YCuSb2 (space group No. 129) was studied in r2SCAN, where its shear modulus G equals 29 GPa and its elastic modulus equals 77 GPa.

Within a fit to the RPA's screening (on r2SCAN's bands), Cu2ZnSiTe2S2 (space group No. 5) is found to have a screening parameter of 1.25 Å⁻¹.

the CoRu3(001) surface (space group No. 65) was studied in r2SCAN, where its surface energy σ equals 2.86 J/m².

Within LDA, the (100) surface of MoCr3 (space group Cmcm) (no spin) is found to have a surface energy σ of 3.77 J/m².